| compound | system | functional | remark | result |
|---|---|---|---|---|
| SiH₃Cl* → SiH₂Cl* + H* on Mo(111) | - | rev-vdW-DF2 | it probably has a faster way to split | Si-H bond length in the transition state (breaking bond) 2.16 Å; absolute value of the transition-state imaginary frequency, frozen slab 310 cm⁻¹; net Bader charge of the adsorbate at the transition state -0.83 e; ΔE_ZPE‡ for the forward reaction -0.03 eV |
| SiHI₂* → SiI₂* + H* on the Si-terminated (101̄1) surface of hexagonal MoSi₂ | - | rev-vdW-DF2 | the saddle has no imaginary mode on a rigid slab; the barrier may be too low, as DFT didn't follow the whole path | Si-H bond length in the transition state (breaking bond) 1.77 Å; net Bader charge of the adsorbate at the transition state -0.42 e; ΔE_ZPE‡ for the forward reaction -0.07 eV |
| SiH* → H* + Si* on Si-precovered Rh(211) (20.6 Si atoms/nm²) | 1.07 nm² cell | rev-vdW-DF2 | the layer has a lower arrangement that the search missed; the barrier may be too high, as the path starts above the reactants' lowest state; counts from the reactant's rearranged layer; the top may be too high, as its layer is in a higher form than the reactant's; a lower path, on which other bonds change too, may exist | Si-H bond length in the transition state (breaking bond) 2.24 Å; absolute value of the transition-state imaginary frequency, frozen slab 133 cm⁻¹; net Bader charge of the adsorbate at the transition state -0.34 e; ΔE_ZPE‡ for the forward reaction -0.04 eV |
| SiH₃Br* → SiH₂Br* + H* on W(110) | - | rev-vdW-DF2 | it probably has a faster way to split | Si-H bond length in the transition state (breaking bond) 1.90 Å; absolute value of the transition-state imaginary frequency, frozen slab 306 cm⁻¹; net Bader charge of the adsorbate at the transition state -0.73 e; ΔE_ZPE‡ for the forward reaction -0.03 eV |
| the reaction SiH3Cl* → SiH2Cl* + H* on Si-terminated TaSi2(10-12) | - | rev-vdW-DF2 | it probably has a faster way to split | Si-H bond length in the transition state (breaking bond) 2.02 Å; absolute value of the transition-state imaginary frequency, frozen slab 447 cm⁻¹; net Bader charge of the adsorbate at the transition state -0.71 e; ΔE_ZPE‡ for the forward reaction -0.05 eV |
| Si₃H₈(a) + Cl(a) → SiH₃SiH₂SiH₂(a) + HCl(a) on tetragonal WSi₂(112) (Si-terminated) | - | rev-vdW-DF2 | - | Si-H bond length in the transition state (breaking bond) 1.81 Å; forming H-Cl bond distance at the TS 1.72 Å; absolute value of the transition-state imaginary frequency, frozen slab 791 cm⁻¹; net Bader charge of the adsorbate at the transition state -0.41 e; ΔE_ZPE‡ for the forward reaction -0.11 eV |
| reaction SiH* → H* + Si* on Sc/Si-terminated ScSi(010) (axes c < a < b) | - | rev-vdW-DF2 | the program warned about an electronic state | Si-H bond length in the transition state (breaking bond) 2.40 Å; absolute value of the transition-state imaginary frequency, frozen slab 386 cm⁻¹; net Bader charge of the adsorbate at the transition state -1.29 e; ΔE_ZPE‡ for the forward reaction -0.04 eV |
| hydrogen transfer from adsorbed SiHN(C(CH₃)(NCH₃))(CH₃) to the Ni(111) surface leaving adsorbed SiN(C(CH₃)(NCH₃))(CH₃) | - | rev-vdW-DF2 | - | Si-H bond length in the transition state (breaking bond) 1.95 Å; absolute value of the transition-state imaginary frequency, frozen slab 490 cm⁻¹; net Bader charge of the adsorbate at the transition state -0.21 e; ΔE_ZPE‡ for the forward reaction -0.11 eV |
| elementary step Si₃H₈* → SiH₃SiHSiH₃* + H* on the Si-terminated (210) surface of TiSi (cell with b < c < a) | - | rev-vdW-DF2 | it probably has a faster way to split | Si-H bond length in the transition state (breaking bond) 2.40 Å; absolute value of the transition-state imaginary frequency, frozen slab 679 cm⁻¹; net Bader charge of the adsorbate at the transition state -1.31 e; ΔE_ZPE‡ for the forward reaction -0.14 eV |
| TiSi₂(111) surface reaction Si₃H₈* → SiH₃SiHSiH₃* + H* (C54 structure, Si-terminated slab, 10.3 at./nm² of preadsorbed Cl) | 1.36 nm² cell | rev-vdW-DF2 | the layer has a lower arrangement that the search missed; the surface itself rearranges; counts from the reactant's rearranged layer; the top may be too high, as its layer is in a higher form than the reactant's; may include a further rebuilding of the surface | Si-H bond length in the transition state (breaking bond) 1.77 Å; absolute value of the transition-state imaginary frequency, frozen slab 498 cm⁻¹; net Bader charge of the adsorbate at the transition state -0.06 e; ΔE_ZPE‡ for the forward reaction -0.06 eV |
| reaction SiH₂N(CH₃)₂(a) → SiHN(CH₃)₂(a) + H(a) on PtSi(011), Si termination, b < a < c axis convention | - | rev-vdW-DF2 | - | Si-H bond length in the transition state (breaking bond) 2.42 Å; absolute value of the transition-state imaginary frequency, frozen slab 209 cm⁻¹; net Bader charge of the adsorbate at the transition state -0.36 e; ΔE_ZPE‡ for the forward reaction -0.09 eV |
| the reaction SiH4* + Cl* → SiH3* + HCl* on Ni/Si-terminated NiSi(010) (axes b < a < c) | - | rev-vdW-DF2 | - | Si-H bond length in the transition state (breaking bond) 2.77 Å; forming H-Cl bond distance at the TS 1.36 Å; absolute value of the transition-state imaginary frequency, frozen slab 39 cm⁻¹; net Bader charge of the adsorbate at the transition state -0.02 e; ΔE_ZPE‡ for the forward reaction -0.06 eV |
| reaction SiHCH₂CHCH₂(a) → SiCH₂CHCH₂(a) + H(a) on IrSi(011), Si termination, b < a < c axis convention | - | rev-vdW-DF2 | - | Si-H bond length in the transition state (breaking bond) 2.02 Å; absolute value of the transition-state imaginary frequency, frozen slab 338 cm⁻¹; net Bader charge of the adsorbate at the transition state -0.28 e; ΔE_ZPE‡ for the forward reaction -0.07 eV |
| reaction SiH₂Cl₂* → SiHCl₂* + H* on Ru/Si-terminated CsCl-type RuSi(110) | - | rev-vdW-DF2 | it probably has a faster way to split | Si-H bond length in the transition state (breaking bond) 3.25 Å; absolute value of the transition-state imaginary frequency, frozen slab 473 cm⁻¹; net Bader charge of the adsorbate at the transition state -0.13 e; ΔE_ZPE‡ for the forward reaction -0.06 eV |
| loss of one H atom from adsorbed SiH₃Br to the surface, forming SiH₂Br* and H*, on Si-terminated Mo₅Si₃(110) | - | rev-vdW-DF2 | the barrier may be too low, as DFT didn't follow the whole path; it probably has a faster way to split | Si-H bond length in the transition state (breaking bond) 1.79 Å; absolute value of the transition-state imaginary frequency, frozen slab 62 cm⁻¹; net Bader charge of the adsorbate at the transition state -0.42 e; ΔE_ZPE‡ for the forward reaction -0.02 eV |
| the reaction cyclo[CH(SiH2)CHCHCHCH]* → cyclo[CH(SiH)CHCHCHCH]* + H* on Ni-terminated δ-Ni2Si(100) (axes b < a < c) | - | rev-vdW-DF2 | - | Si-H bond length in the transition state (breaking bond) 2.16 Å; absolute value of the transition-state imaginary frequency, frozen slab 511 cm⁻¹; net Bader charge of the adsorbate at the transition state -0.07 e; ΔE_ZPE‡ for the forward reaction -0.06 eV |
| conversion of cyclo[CH(SiH₂)CHCHCHCH]* to cyclo[CH(SiH)CHCHCHCH]* + H* over RhSi(011) (MnP prototype, Si-terminated, axes b < a < c) | - | rev-vdW-DF2 | - | Si-H bond length in the transition state (breaking bond) 2.76 Å; absolute value of the transition-state imaginary frequency, frozen slab 353 cm⁻¹; net Bader charge of the adsorbate at the transition state -0.80 e; ΔE_ZPE‡ for the forward reaction -0.08 eV |
| H elimination from adsorbed cyclo[C(CH₂CH₃)(SiH)CHCHCHCH] to adsorbed cyclo[C(CH₂CH₃)(Si)CHCHCHCH] plus adsorbed H on the Si-terminated CoSi₂(111) surface | - | rev-vdW-DF2 | - | Si-H bond length in the transition state (breaking bond) 1.85 Å; absolute value of the transition-state imaginary frequency, frozen slab 132 cm⁻¹; net Bader charge of the adsorbate at the transition state 0.09 e; ΔE_ZPE‡ for the forward reaction -0.08 eV |
| the reaction SiH3N(CH3)2* → SiH2N(CH3)2* + H* on Si-terminated Mo3Si(110) | - | rev-vdW-DF2 | - | Si-H bond length in the transition state (breaking bond) 2.33 Å; absolute value of the transition-state imaginary frequency, frozen slab 465 cm⁻¹; net Bader charge of the adsorbate at the transition state -0.68 e; ΔE_ZPE‡ for the forward reaction -0.07 eV |
| decomposition of chemisorbed or physisorbed SiHCl to surface-bound SiCl and H on Si/Ti-terminated Ti₅Si₃(0001) | - | rev-vdW-DF2 | the program warned about an electronic state; the barrier may be too low, as DFT didn't follow the whole path | Si-H bond length in the transition state (breaking bond) 2.17 Å; absolute value of the transition-state imaginary frequency, frozen slab 70 cm⁻¹; net Bader charge of the adsorbate at the transition state -1.29 e; ΔE_ZPE‡ for the forward reaction -0.04 eV |
| H transfer to the surface, SiH₂OC(CH₃)(CHC(CH₃)(O))* → SiHOC(CH₃)(CHC(CH₃)(O))* + H*, on Ru(0001) | - | rev-vdW-DF2 | - | Si-H bond length in the transition state (breaking bond) 2.28 Å; absolute value of the transition-state imaginary frequency, frozen slab 383 cm⁻¹; net Bader charge of the adsorbate at the transition state -0.43 e; ΔE_ZPE‡ for the forward reaction -0.05 eV |